formula & symmetry & method & result \\
\hline
RuMo2Se4 & P-1 & r²SCAN + SOC & valence-band spin-splitting energy 0.00 meV; linear-in-k valence-band spin-splitting parameter 0.00 eV Å; conduction-band spin splitting 0.00 meV; spin-splitting coefficient α for conduction electrons 0.00 eV Å \\
C$_{2}$H$_{4}$N$_{6}$O$_{2}$ & C2/c & r²SCAN + SOC & valence-band spin-splitting energy 0.00 meV; linear-in-k valence-band spin-splitting parameter 0.00 eV Å; conduction-band spin splitting 0.00 meV; spin-splitting coefficient α for conduction electrons 0.00 eV Å \\
C$_{7}$H$_{15}$NO$_{10}$Zn & P$\bar{1}$ & r²SCAN + SOC & valence-band spin-splitting energy 0.00 meV; linear-in-k valence-band spin-splitting parameter 0.00 eV Å; conduction-band spin splitting 0.00 meV; spin-splitting coefficient α for conduction electrons 0.00 eV Å \\
AsP$_{3}$ & R3m & r²SCAN + SOC & valence-band spin-splitting energy 0.00 meV; conduction-band spin splitting 12 meV \\